First-principles data

MoPt$_{3}$ (Pmmn) by HSE => atomic volume 15.0 A^3/atom
ordered Ga$_{0.5}$Al$_{0.5}$As (C2/m) by r²SCAN => atomic volume 23.4 A^3/atom
CaHfK$_{2}$Se$_{4}$ (P2/m) by r²SCAN => atomic volume 27.8 A^3/atom
Al$_{2}$CoCu$_{2}$Ru (Fmm2) by GGA-PBEsol => atomic volume 12.8 A^3/atom